Computed values

- In-Zn-O in the amorphous phase (In:Zn at. ratio 1:1), In atom (bonded to 5 O; to 6 O without the defect; 2.80 Å from the defect) at interstitial H (charge -1; as a hydroxyl; nearest metals Zn at 2.5 Å, Zn at 2.7 Å, In at 2.8 Å, In at 2.8 Å and In at 3.0 Å): r2SCAN (remark: not checked against measurements; a learned potential made the glass; it may ionize in a larger cell; metals trap two of the electrons, and in HSE06 such forms are almost never as stable as charge +1; without the cell's charged background, about 0.2 eV higher per unit of positive charge; with the core hole its sign may differ) initial-state In 1s core-level binding energy shift relative to the In average in the defect-free film 0.30 eV, In 1s binding energy shift in the initial-state approximation, relative to the same atom without the defect 0.36 eV
- amorphous In-Ga-Zn oxide (In:Ga:Zn = 1:1:2), In atom (with a share of the trapped electrons; neighbours O at 2.07, 2.20, 2.23, 2.35 and 2.40 Å; nearest metal Zn at 3.02 Å; 1.93 Å from the defect) at an O vacancy (charge 0; the missing O was bonded to 2 In, 1 Ga and 1 Zn; nearest metals Ga at 1.6 Å, In at 1.9 Å, Zn at 2.3 Å, In at 2.7 Å and Ga at 3.0 Å): r2SCAN (remark: not checked against measurements; a learned potential made the glass; includes a lasting rearrangement of the glass; with the core hole its sign may differ) initial-state In 1s core-level binding energy shift relative to the In average in the defect-free film 0.26 eV, In 1s binding energy shift in the initial-state approximation, relative to the same atom without the defect 0.38 eV
- amorphous In-Ga-Zn oxide (In:Ga:Zn = 4:1:1), In atom (bonded to 6 O; to 5 O without the defect; 3.54 Å from the defect) at interstitial H (charge +1; as a hydroxyl; nearest metals Zn at 2.5 Å, In at 2.6 Å, In at 2.6 Å, In at 3.3 Å and Zn at 3.4 Å): r2SCAN (remark: not checked against measurements; a learned potential made the glass; without the cell's charged background, about 0.2 eV higher per unit of positive charge; with the core hole its sign may differ) initial-state In 1s core-level binding energy shift relative to the In average in the defect-free film 0.04 eV, In 1s binding energy shift in the initial-state approximation, relative to the same atom without the defect -0.07 eV
- amorphous multicomponent oxide with In, Ga and Zn cations in a mole ratio of 3:2:1, In atom (bonded to 6 O; 3.95 Å from the defect) at an O vacancy holding one H (charge +1; as H on metal; the missing O was bonded to 1 In, 1 Ga and 1 Zn; nearest metals Ga at 1.8 Å, Zn at 1.9 Å, In at 2.3 Å, Ga at 3.2 Å and Ga at 3.5 Å): r2SCAN (remark: not checked against measurements; a learned potential made the glass; without the cell's charged background, about 0.2 eV higher per unit of positive charge; with the core hole its sign may differ) initial-state In 1s core-level binding energy shift relative to the In average in the defect-free film 0.23 eV, In 1s binding energy shift in the initial-state approximation, relative to the same atom without the defect 0.20 eV
- amorphous In-Ga-Zn oxide (In:Ga:Zn = 2:3:1), In atom (bonded to 6 O; 2.86 Å from the defect) at an O vacancy (charge 0; the missing O was bonded to 1 In and 2 Ga; nearest metals In at 1.6 Å, Ga at 1.8 Å, Ga at 2.1 Å, In at 2.9 Å and In at 3.6 Å): r2SCAN (remark: not checked against measurements; a learned potential made the glass; with the core hole its sign may differ) initial-state In 1s core-level binding energy shift relative to the In average in the defect-free film 0.18 eV, In 1s binding energy shift in the initial-state approximation, relative to the same atom without the defect 0.16 eV
- In-Ga-O in the amorphous phase (In:Ga at. ratio 3:1), In atom (bonded to 6 O; 3.57 Å from the defect) at an O vacancy holding two H (charge 0; as two H on metals; the missing O was bonded to 3 In and 1 Ga; nearest metals In at 2.1 Å, Ga at 2.2 Å, In at 2.3 Å, In at 2.4 Å and In at 3.3 Å): r2SCAN (remark: not checked against measurements; a learned potential made the glass; with the core hole its sign may differ) initial-state In 1s core-level binding energy shift relative to the In average in the defect-free film 0.10 eV, In 1s binding energy shift in the initial-state approximation, relative to the same atom without the defect 0.07 eV